Calculations on an O atom (bonded to 2 In and 1 Ga; 3.03 Å from the defect) at interstitial H (charge +1; as a hydroxyl; nearest metals Ga at 2.3 Å, In at 2.6 Å, Ga at 2.6 Å, Zn at 2.7 Å and Ga at 2.9 Å) in amorphous InGaZnO4 with LAK on r2SCAN geometries (remark: such values missed their lab check; a learned potential made the glass) yield an electric quadrupole coupling constant C_Q of the O-17 nucleus of 4.02 MHz.